Task: estimate the r2SCAN+rVV10 result for amorphous Hf60Zr33Sr7 oxide (remark: a learned potential made the glass).
Answer: vibrational specific heat (harmonic, T = 500 K) 0.376 J/(g K) and vibrational specific heat (harmonic, T = 600 K) 0.388 J/(g K)